Simulation summary

MgCrO2 (P4/mmm, #123) / MACE-MPA-0 (machine-learned potential) (remark: not the ground state) / elastic constant C11: 211.3 GPa / elastic constant C12: 52.16 GPa / elastic constant C13: 123.3 GPa / elastic constant C33: 243.4 GPa / elastic constant C44: 86.17 GPa
WInAl2 (I4/mmm) / MACE-MPA-0 (machine-learned potential) (remark: doubtful: the cell is unstable against strain in DFT) / elastic constant C11: 178.1 GPa / elastic constant C12: 191.7 GPa / elastic constant C13: 86.34 GPa / elastic constant C33: 242.2 GPa / elastic constant C44: 58.66 GPa
CdMg2Cu2 (I4/mmm, #139) / MACE-MPA-0 (machine-learned potential) (remark: doubtful: the cell is unstable against strain in DFT) / elastic constant C11: 23.64 GPa / elastic constant C12: 65.56 GPa / elastic constant C13: 42.94 GPa / elastic constant C33: 92.41 GPa / elastic constant C44: -13.18 GPa
RbClF2 (R-3m, #166) / PET-MAD-S 1.6 (machine-learned potential) / elastic constant C11: 27.79 GPa / elastic constant C12: 14.58 GPa / elastic constant C13: 13.52 GPa / elastic constant C33: 20.38 GPa / elastic constant C44: -1.30 GPa